crystal, symmetry, method, lowest optical phonon at the zone centre (negative if imaginary) [cm⁻¹], mean electronic relative permittivity, long-wavelength refractive index (mean over directions), birefringence (extraordinary less ordinary index)
Cs2TeI6, Fm-3m, r2SCAN+D3(BJ)-ATM, 14.04, 5.056, 2.248, 0.000